Calculated properties

At the rev-vdW-DF2 on r²SCAN+rVV10 geometries level, the reaction Si-O + NH3 → Si-NH2 + H-O of one molecule with one Si-O bond in porous organosilicate glass (SiCOH) with two methyl groups to three Si (modelled as Si27C18O45H54) (at one 1.64 Å bond picked for a low transition state, with the attacked Si bonded to 3 O and 1 C, and the leaving O to 2 Si at an angle of 128° to the bond) (remark: barely checked against measurements; the glass is a bond-switching model; probably about 0.2 eV too low, to judge by coupled cluster on molecules) shows a barrier height ΔE‡ relative to the infinitely separated molecule and glass of 0.87 eV and a transition-state energy above the molecule's lowest state beside the bond of 0.95 eV. At the rev-vdW-DF2 on r²SCAN+rVV10 geometries level, the reaction Si-CH3 + CH3OH → Si-OCH3 + CH4 of one molecule with one Si-CH3 bond in a-SiCN:H with 39 at.% H (modeled as Si36N22C28H54) (attack on Si bonded to 3 N and 1 C, cleaving one typical 1.86 Å bond to C that carries 3 H and 1 Si, at 109°, 112° and 113° to that bond) (remark: barely checked against measurements; the glass is a bond-switching model; probably about 0.2 eV too low, to judge by coupled cluster on molecules) shows a barrier height ΔE‡ relative to the infinitely separated molecule and glass of 1.71 eV and a transition-state energy above the molecule's lowest state beside the bond of 2.28 eV. According to optB88-vdW//r²SCAN+rVV10, the reaction [C5H7O2]* + Mo(NMe2)4 → NMe2* + [C5H7O2]Mo(NMe2)3 (Mo(NMe2)4 = tetrakis(dimethylamido)molybdenum) at a full inhibitor layer of acetylacetone (enol) (bound by Hacac + NH2* → C5H7O2* + NH3; 3.4 per nm²), less one molecule per cell, on amorphous Si3N4 surface with 4.3 NH2 nm⁻² and 4.3 NH nm⁻² (simulation cell cross-section 1.16 nm²) (remark: not checked against measurements; from a constrained structure, not a true saddle; its edge-sharing tetrahedra may be unusually reactive; one patch of a glass that a learned potential made; the slab has a lower form) has an apparent activation energy relative to the separated reactants of 2.84 eV and an energy barrier with respect to the adsorbed state of 4.10 eV. According to rev-vdW-DF2 on r²SCAN+rVV10 geometries, the reaction B-O + NH3 → B-NH2 + H-O of one molecule with one B-O bond in amorphous Si28B6P4O75 (BPSG, 3 B : 2 P : 14 Si) (for cleavage of one 1.36 Å bond chosen for its low final-state energy, with attack on B bound to 3 O and the leaving O bridging 1 B and 1 Si at 149°) (remark: barely checked against measurements; the glass is a bond-switching model; probably about 0.2 eV too low, to judge by coupled cluster on molecules) has a barrier height ΔE‡ relative to the infinitely separated molecule and glass of 0.60 eV and a transition-state energy above the molecule's lowest state beside the bond of 1.53 eV.